Computed values

At the r²SCAN level, NiCuCa₄ [Pmn2₁, #31] shows an average distance d_avg from Cu to the 2 nearest atoms of 2.415 Å.
At the r²SCAN level, Pb₁₁SnCu₂Ni₆ [Pm, #6] shows an average distance d_avg from Cu to the 2 nearest atoms of 2.519 Å.
According to HSE06, Ag₃CuCs₄O₄ [Fmm2, #42] has an average distance d_avg from Cu to the 2 nearest atoms of 1.820 Å.
According to PBEsol, CuMgKSe₂ [P2/c, #13] has an average distance d_avg from Cu to the 2 nearest atoms of 2.248 Å.
According to HSE06, InCu₃P₂O₈ [C2/m, #12] has an average distance d_avg from Cu to the 2 nearest atoms of 2.069 Å.